First-principles data

When Hf$_3$ZrO$_8$ [Cc] is calculated with r2SCAN meta-GGA, the formation energy is -3.78 eV atom⁻¹.
We ran TM on FeCo$_9$Pt$_2$ [P3m1] (+2% biaxial strain in the (11-20) plane) and found that its net spin moment is 1.58 μB per atom.
When Mg$_2$Cr$_2$O$_7$ [C2/m] (spins 120° spiral) is calculated with DFT (PBEsol), the net spin moment is 0.00 μB per atom.
When La$_2$Pt$_4$InCd$_3$ [P$\bar{4}$m2] is calculated with PET-MAD-S 1.6 (machine-learned potential), the cell volume per atom is 22.0 Å³ per atom.
We ran SevenNet-0 (machine-learned potential) on LaAg$_2$InO$_2$Se$_2$ [P4mm] (remark: without LO-TO splitting) and found that its maximum zone-center phonon frequency (no LO-TO splitting) is 408 cm⁻¹.
We ran DFT (PBEsol) on MnCo$_2$InN [P4/mmm] and found that its calculated bandgap energy is 0.00 eV.
We ran r2SCAN+D3(BJ) on C2H10N2Se5 [P21212] and found that its D$_{calc}$ is 2.714 g/cm3, its avg. NN distance r$_{NN}$ is 1.324 Å, its length of lattice vector a is 9.937 Å, its b lattice parameter is 12.64 Å, its unit cell dimension c is 4.451 Å and its mean first-shell distance at the Se site is 1.728 Å.
When V2Re2S3Te5 [P3m1] is calculated with rVV10 (remark: doubtful), the net spin moment is 0.17 μB per atom.